Simulation summary

r2SCAN meta-GGA gives CrHo2S4 in Pca2_1 a mean Bader basin volume V_Bader of Ho of 15.1 Å³, a mean Bader basin volume V_Bader of Cr of 12.0 Å³ and a mean Bader basin volume V_Bader of S of 26.2 Å³.

r2SCAN meta-GGA predicts that InGa2AlO6 in C2/c has an EFG Vzz (In) of 7.81 ×10²¹ V/m², an asymmetry parameter of the electric field gradient at In of 0.67, an In NQCC (absolute value) of 146 MHz, a highest In NQR frequency of 23.4 MHz, an EFG Vzz (Ga) of -4.70 ×10²¹ V/m² and an asymmetry parameter of the electric field gradient at Ga of 0.31.

r2SCAN meta-GGA predicts that Ni3Zr3Sb4 in I-43d has a Ni NQCC (absolute value) of 6.92 MHz, a highest Ni NQR frequency of 3.46 MHz, an EFG Vzz (Sb) of -9.89 ×10²¹ V/m², an asymmetry parameter of the electric field gradient at Sb of 0.00, a Sb NQCC (absolute value) of 130 MHz and a highest Sb NQR frequency of 38.9 MHz.

r2SCAN meta-GGA predicts that AlIr2LaCa in Imm2 has a mean Bader basin volume V_Bader of Ca of 13.4 Å³, a mean Bader basin volume V_Bader of La of 22.0 Å³, a mean Bader basin volume V_Bader of Ir of 30.6 Å³ and a mean Bader basin volume V_Bader of Al of 10.2 Å³.

r²SCAN+U predicts that Nb2Mn3Co3O16 in P1 has a 44 component of the elastic stiffness tensor in Voigt notation of 59.3 GPa, a 55 component of the elastic stiffness tensor in Voigt notation of 61.2 GPa, a 66 component of the elastic stiffness tensor in Voigt notation of 86.8 GPa, a 14 component of the elastic stiffness tensor in Voigt notation of 5.6 GPa, a 15 component of the elastic stiffness tensor in Voigt notation of 2.4 GPa and a 16 component of the elastic stiffness tensor in Voigt notation of -1.5 GPa.

r2SCAN meta-GGA predicts that SnAu4Pd in C2/m has a tin 5p occupation number per atom of 2.8 and a centroid of the occupied Sn 5p PDOS (EF = 0) of -4.47 eV.

r2SCAN meta-GGA gives Rh4MgLa2P3 in P-4m2 a mean Bader basin volume V_Bader of La of 19.8 Å³, a mean Bader basin volume V_Bader of Mg of 5.6 Å³, a mean Bader basin volume V_Bader of Rh of 19.1 Å³ and a mean Bader basin volume V_Bader of P of 17.4 Å³.

r2SCAN meta-GGA predicts that Ba2PtZn in Amm2 has a density of states at the Fermi energy including spin-orbit interaction of 0.69 per eV per atom.